DFT results

We ran r2SCAN on SrZnGaAl2 [I4mm] and found that its shortest Zn–Ga bond length is 2.55 Å, its shortest Zn–Al bond length is 2.61 Å and its shortest Sr–Ga bond length is 3.25 Å.
We ran r²SCAN+rVV10 on Y4BiAsTe2 [P2/m] and found that its shortest Y–As bond length is 2.89 Å, its shortest Y–Bi bond length is 3.05 Å and its shortest Y–Te bond length is 3.06 Å.
When Rh8InSb2 [Immm, no. 71] is calculated with r2SCAN, the shortest Rh–Sb bond length is 2.65 Å, the closest Rh–Rh contact distance is 2.72 Å and the shortest Rh–In bond length is 2.75 Å.
We ran r2SCAN on Sc2MgZn2 [P4/mbm, no. 127] and found that its closest Zn–Zn contact distance is 2.65 Å, its shortest Sc–Zn bond length is 2.80 Å and its shortest Mg–Zn bond length is 2.91 Å.
When ScTi2Ni9 [P4/mmm, no. 123] is calculated with r2SCAN, the shortest Ti–Ni bond length is 2.49 Å, the closest Ni–Ni contact distance is 2.51 Å and the shortest Sc–Ni bond length is 2.55 Å.
When WFeB4 [P-6m2, no. 187] is calculated with r2SCAN, the closest B–B contact distance is 1.79 Å, the shortest Fe–B bond length is 2.03 Å and the shortest W–B bond length is 2.25 Å.
When ZrPtAgIn [F-43m, no. 216] is calculated with r2SCAN, the shortest Pt–In bond length is 2.89 Å, the shortest Zr–Ag bond length is 2.89 Å and the shortest Zr–Pt bond length is 2.89 Å.
When Fr3Lu(PO4)2 [P-3m1, no. 164] is calculated with r2SCAN, the shortest P–O bond length is 1.53 Å, the shortest Lu–O bond length is 2.22 Å and the shortest Fr–O bond length is 3.11 Å.
When Sc5Au2In4 [Pbam] is calculated with r2SCAN, the shortest Sc–Au bond length is 2.78 Å, the shortest Au–In bond length is 2.91 Å and the shortest Sc–In bond length is 3.08 Å.
When La2YIn [I4/mmm, no. 139] is calculated with r2SCAN, the closest La–La contact distance is 3.43 Å and the shortest Y–In bond length is 3.43 Å.
When LaZnAlGe2 [P3m1] is calculated with r2SCAN, the shortest Zn–Ge bond length is 2.53 Å, the shortest Al–Ge bond length is 2.54 Å and the shortest La–Ge bond length is 3.07 Å.
When LaPd2In4 [Pnma, no. 62] is calculated with r2SCAN, the shortest Pd–In bond length is 2.73 Å and the shortest La–In bond length is 3.27 Å.
When orthorhombic lithium tetrahydroborate is calculated with r2SCAN, the shortest B–H bond length is 1.22 Å and the shortest Li–H bond length is 1.97 Å.
When Y2ScZn6 [P6/mmm] is calculated with r2SCAN, the closest Zn–Zn contact distance is 2.49 Å, the shortest Sc–Zn bond length is 3.03 Å and the shortest Y–Zn bond length is 3.07 Å.
When Au5Ge [Cmmm, no. 65] is calculated with r2SCAN, the closest Au–Au contact distance is 2.81 Å and the shortest Au–Ge bond length is 2.84 Å.
We ran r²SCAN+rVV10 on ordered SnSe0.5S0.5 [Pmn21, no. 31] and found that its shortest Sn–S bond length is 2.62 Å and its shortest Sn–Se bond length is 2.75 Å.